Simulation summary

Task: estimate the DFT-PBEsol result for FeNi (No. 5).
Answer: average DOS within approximately ±0.4 eV of the Fermi level 1.018 states/eV per atom, spin polarization near the Fermi level -41.26 % and maximum site-projected spin moment 2.572 μ_B
In experiments on Fe0.5Ni0.5 (alloy, Fm-3m), the ordered moment is 2.54 μB (single crystal, for Fe, 300 K, disordered, neutron scattering).

Q: What does RPBE give for ordered Cd0.5Mg0.5Te (No. 115)?
A: The cell volume per atom is 37.1 Å^3/atom.

Q: What does PBE+D3(BJ) give for a sheet of Hf2ZrSe6 (P-31m) (1 layer)?
A: The cleaving energy is 0.44 J m⁻².

Task: estimate the PW91 result for the (110) surface of chalcopyrite CuGaSe2 (I-42d) (7.9 Å film) (remark: doubtful: it includes the strain energy of another functional's geometry).
Answer: γ_surf 0.37 J m⁻²